First-principles data

formula  space group  system  theory  remark  result
face-centered cubic Co  -  substitutional Ta (Ta(Co))  DFT-PBEsol  the same calculation in RPBE missed its lab check  relaxation volume ΔV_rel 5.1 Å³; slope of the defect formation energy versus biaxial strain in the (111) plane (tensile positive) -112 meV/%; strain derivative of the defect formation energy under uniaxial tension along [100] -21 meV/%
4H-CSi  P63mc  H–N complex (H(i)–N(i)), in its lowest form at each charge  DD-r2SCAN  not checked against measurements  Ω_rel at q = 0 12.6 Å³; slope of the defect formation energy versus biaxial strain in the (001) plane (tensile positive) for charge state 0 -385 meV/%; lowest slope of formation energy vs. tensile strain among defect orientations, uniaxial stress along [100], charge 0 -214 meV/%; dE_f/dε for uniaxial stress ∥ [100] (ε > 0 in tension, q = 0, max. over orientations) -33 meV/%
monoclinic HfO2  -  N–Ti complex (N(O)–Ti(Hf)), in its lowest form at each charge  DD-r2SCAN  not checked against measurements  V_rel (q = +3, EF = VBM) -1.4 Å³; relaxation volume at charge +3, Fermi level at the bottom of the conduction band 2.4 Å³; dE_f/dε_∥ ((001) biaxial strain, tension positive, charge state +3, EF = E_VBM) 46 meV/%; first derivative of the defect formation energy with respect to tensile strain, [100] uniaxial stress, q = +3, Fermi level pinned at the top of the valence band 54 meV/%
cubic CTa  Fm-3m  bound F–vacancy pair, with the vacancy on the C site,, F next to 6 Ta and 12 C  DFT (r2SCAN)  rough, from a coarse k-mesh  relaxation volume ΔV_rel 4.7 Å³
cubic Ge  Fd-3m  substitutional Sn solute on the Ge site at a coherent (111) twin boundary, charge 0  r2SCAN (VASP)  -  relaxation volume far from the fault 10.8 Å³
α-Al2O3  R-3c  Sb replacing Al (Sb(Al)), in its lowest form at each charge  DD-r2SCAN  not checked against measurements  V_rel (q = -1, EF = VBM) 18.0 Å³; relaxation volume at charge -1, Fermi level at the bottom of the conduction band 10.0 Å³
hexagonal Si2Ta  P6222  oxygen displaced off-center from the silicon lattice site  DFT (r2SCAN)  another form has nearly the same energy  relaxation volume in a 243-site supercell 1.0 Å³; shortest defect–Si distance 1.68 Å; off-center displacement of the O defect atom 1.07 Å; QTAIM charge of the O defect atom -1.53 e
C54 Si2Ti  Fddd  N at an interstitial site (N(i)), in the lowest form on its migration path  DFT-PBEsol  a rival form or path lies close; not checked against measurements  relaxation volume ΔV_rel 7.9 Å³
low quartz (O2Si)  -  Cr at an interstitial site (Cr(i)), in the lowest form on its migration path  DFT-PBEsol  a rival form or path lies close; not checked against measurements  Ω_rel at q = 0 25.5 Å³
diamond cubic Si  Fd-3m  Zn–O complex (Zn(Si)–O(i)), in its lowest form at each charge  DFT (r2SCAN)  -  Ω_rel at q = 0 6.2 Å³; minimum dE_f/dε over defect orientations for biaxial tensile strain in the (001) plane, charge state 0 -116 meV/%; largest (most positive or least negative) strain derivative of the formation energy among defect orientations, (001) biaxial tension, q = 0 89 meV/%; lowest slope of formation energy vs. tensile strain among defect orientations, uniaxial stress along [110], charge 0 -71 meV/%; dE_f/dε for uniaxial stress ∥ [110] (ε > 0 in tension, q = 0, max. over orientations) 155 meV/%
NiSi  Pnma  P migration by the interstitial mechanism, at rest P takes a site of Ni and pushes that atom out, at the highest saddle for diffusion within the (001) plane, P next to 4 Ni and 2 Si, host Ni displaced off the lattice sites  DFT (r2SCAN)  rough, from a coarse k-mesh  relaxation volume ΔV_rel 20.6 Å³
hexagonal GaN  -  Ge replacing N (Ge(N)), in its lowest form at each charge  DFT (r2SCAN)  not checked against measurements  V_rel (q = +1, EF = VBM) 18.0 Å³; relaxation volume at charge +1, Fermi level at the bottom of the conduction band 23.7 Å³; dE_f/dε_∥ ((001) biaxial strain, tension positive, charge state +1, EF = E_VBM) -273 meV/%; first derivative of the defect formation energy with respect to tensile strain, [100] uniaxial stress, q = +1, Fermi level pinned at the top of the valence band -92 meV/%